Q: What does r²SCAN+rVV10 give for AlB2-type NbB2 [P6/mmm]?
A: The V/N is 9 A^3/atom.

Q: What does r²SCAN+D3(BJ) give for trigonal Al2Mg2S3Te2 [P-3m1, trigonal] ((0001) in-plane biaxial strain of -2.4%)?
A: The V/N is 23 A^3/atom.